First-principles data

| Compound | Symmetry | System | Method | Remark | Result |
|---|---|---|---|---|---|
| L12 Pt₃Mn | Pm3̄m | (311) face, 5.8 Å film | DFT-LDA | - | net magnetic moment μ 1.09 μB per atom |
| Ag₂CaGeF₈ | Cmmm | (010) face, 7.6 Å film | r2SCAN meta-GGA | - | E_vac − E_VBM 6.52 eV |
| AuScBa | P4/nmm | (100) face, 7.2 Å film | r2SCAN meta-GGA | - | density of states within about 0.2 eV of the Fermi energy 1.562 states/eV per atom |
| AlCuIrNb | F4̄3m | (110) face, 6.5 Å film | N12-SX | doubtful | E_vac − E_F 4.41 eV |